{"formula": "AgIr2S4", "sg": "#12", "xc": "HSE06, of the electrons alone, at long wavelengths", "birefringence": 0.209, "refractive index": 3.401}
{"formula": "MnFe3O5", "sg": "#63", "xc": "r2SCAN+U", "remark": "without scattering by spins", "lattice thermal conductivity along a at 300 K by the Boltzmann equation in r2SCAN+U [W/(m K)]": 6.96, "lattice thermal conductivity along b at 300 K by the Boltzmann equation in r2SCAN+U [W/(m K)]": 4.74, "lattice thermal conductivity along c at 300 K by the Boltzmann equation in r2SCAN+U [W/(m K)]": 3.74, "lattice thermal conductivity in its best direction at 300 K by the Boltzmann equation in r2SCAN+U [W/(m K)]": 6.96, "mean lattice thermal conductivity with one isotope of each element at 300 K by the Boltzmann equation in r2SCAN+U [W/(m K)]": 5.15}
{"formula": "TlGe2Te3", "sg": "#162", "xc": "r2SCAN+rVV10", "shear modulus [GPa]": 14, "Young's modulus [GPa]": 36}
{"formula": "Hg3SbO2F6", "sg": "#166", "xc": "r2SCAN+rVV10", "bulk modulus [GPa]": 43}